Calculated properties

Formula, System, Theory, Remark, Result
α-cristobalite SiO2(101) with 4.9 NH2 per nm², "etch step (*O)3Si(NH2) + HCl(g) → (*O)3SiCl + NH3(g) (HCl replacing NH2), 1.63 nm² cell", r2SCAN+rVV10, "not checked against measurements; the surface is metastable, as it has a lower form", "net energy change from isolated reactants to isolated products -0.24 eV; reaction energy from separated reactants to separated products at the most favorable site found -0.32 eV; reaction energy ΔE_r (free reactants to adsorbed products, desorption excluded) -0.57 eV; E_des of the gaseous product 0.33 eV"
the reaction AlClI3* → AlI3* + Cl* on Al-terminated D023-ZrAl3(110), -, r2SCAN+rVV10//rev-vdW-DF2, this method puts whole depositions too far uphill, energy of reaction with all species adsorbed separately -1.10 eV
Ta(110) with 0.8 Br per nm² on its terrace, "etch step *TaBr + *Br → TaBr2(g) (the Ta is an adatom, and takes Br from the terrace), 1.23 nm² cell", RPBE//r2SCAN+rVV10, not checked against measurements; its electronic state is in doubt, "energy of reaction to the adsorbed products, desorption energy not included 0.28 eV"
Rh(CH2CHCHCH2)* + O* -> Rh* + CH2CHCH(CH2)O* on rhodium(100), -, optB88-vdW//rev-vdW-DF2, this method puts whole depositions too far uphill, energy of reaction with all species adsorbed separately 0.62 eV
dissociation of adsorbed SiH2I2 into adsorbed SiHI2 and H on the Si-terminated C54-TiSi2(111) surface precovered with 3.7 N(CH3)2/nm², lateral cell area: 1.36 nm², optB88-vdW//rev-vdW-DF2, "not checked against measurements; it may split as it lands; the layer rearranges into a higher form than its reference, and a lower one may exist", energy of reaction with all species adsorbed separately -0.39 eV
dissociation of adsorbed Si2H6 into adsorbed SiH3SiH2 and H on F-precovered Mo(321) (10.8 F atoms per nm²), lateral cell area: 1.11 nm², r2SCAN+rVV10//rev-vdW-DF2, not checked against measurements; an adsorbate has partly split; an adsorbed state may be short-lived; it may split as it lands, energy of reaction with all species adsorbed separately 0.09 eV
step CH3CH2OH* → CH2CH2OH* + H* on p-cymene-precovered Ru(0001) (0.6 p-cymene/nm²), "1.59 nm² cell, cymene: p-cymene", optB88-vdW//rev-vdW-DF2, not checked against measurements, energy of reaction with all species adsorbed separately -0.02 eV
the reaction Cu(CF2C(O)CHC(CF3)O)* → Cu* + CF2C(O)CHC(CF3)O* on Al/Cu-terminated η2-CuAl(001) (axes b < c < a), -, r2SCAN+rVV10//rev-vdW-DF2, this method puts whole depositions too far uphill, energy of reaction with all species adsorbed separately 0.01 eV